[r²SCAN+rVV10] chalcopyrite BeSiAs2, (110)-oriented surface: surface energy = 1.15 J/m2
[r²SCAN+rVV10] monoclinic Tm5S7 [C2/m, #12], (20-3)-oriented surface: surface energy = 0.99 J/m2
[r2SCAN meta-GGA] Mg2HfZr3N6 [P-1], (111) surface: surface energy = 1.45 J/m2
[r2SCAN meta-GGA] tetragonal Li2BeSiO4 [I-4, #82], (112)-oriented surface (remark: may be polar): surface energy = 3.13 J/m2
[r2SCAN meta-GGA] Cu6Be2Si3 [Ibam], (011) surface: surface energy = 0.67 J/m2
[r2SCAN meta-GGA] tetragonal YB2C2 [P4/mbm, #127], (101)-oriented surface: surface energy = 1.91 J/m2
[r2SCAN meta-GGA] vaterite CaCO3 (Cc model), (10-1)-oriented surface: surface energy = 0.81 J/m2; vs lab value: CaCO3 (R-3c): surface energy 0.23 J/m² (single crystal, 298 K)
[r²SCAN+rVV10] rhombohedral Ag6Sn3Ge4Si3P12 [R3, #146], (11-20)-oriented surface (remark: may be polar): surface energy = 1.01 J/m2
[r2SCAN meta-GGA] Hf3Be2C4 [Pnnm], (100) surface: surface energy = 2.12 J/m2
[r²SCAN+rVV10] monoclinic NaCa2Lu2AsSe2S2 [C2/m, #12], (201)-oriented surface: surface energy = 0.80 J/m2
[r2SCAN meta-GGA] hexagonal PbY4Si3O13 [P63, #173], (0001)-oriented surface: surface energy = 1.08 J/m2
[r2SCAN meta-GGA] monoclinic Hf2Nb9Tc [C2/m, #12], (100)-oriented surface: surface energy = 2.19 J/m2
[r2SCAN meta-GGA] monoclinic Zr4O5N2 [Cc, #9], (011)-oriented surface: surface energy = 1.52 J/m2
[r2SCAN meta-GGA] CaPd4As2 [P42/mnm], (201) surface: surface energy = 1.08 J/m2
[r2SCAN meta-GGA] tetragonal Ba3TeO6 [I4/m, #87], (110)-oriented surface: surface energy = 0.99 J/m2
[r²SCAN+rVV10] ScIn5O8 [R-3m], (01-12) surface: surface energy = 0.90 J/m2
[r2SCAN meta-GGA] monoclinic ZnSc8Ti9N18 [C2/m, #12], (13-2)-oriented surface: surface energy = 1.35 J/m2
[r²SCAN+rVV10] NdMgSb2 [Pbcm], (001) surface: surface energy = 0.79 J/m2
[r2SCAN meta-GGA] Y5SiS4 [I4/m], (310) surface: surface energy = 0.74 J/m2
[r2SCAN meta-GGA] Sc2W4Si3C3 [C2/m], (001) surface: surface energy = 2.22 J/m2
[r²SCAN+rVV10] trigonal KLaCd2Te2S2 [P-3m1, #164], (01-14)-oriented surface: surface energy = 0.51 J/m2
[GGA-PBEsol] hexagonal Ti2B2C [P63/mmc, #194], (10-10)-oriented surface: surface energy = 3.55 J/m2
[r2SCAN meta-GGA] tetragonal TlAlGe2O6 [I41/a, #88], (100)-oriented surface: surface energy = 0.97 J/m2
[DFT-LDA] hexagonal AgHg3 [P-6m2, #187], (10-11)-oriented surface: surface energy = 0.47 J/m2